DFT results

Q: What does PET-MAD-S 1.6 (machine-learned potential) give for SrMg2Au2Si2 (space group R-3m)?
A: The volume is 21 Å³ per atom.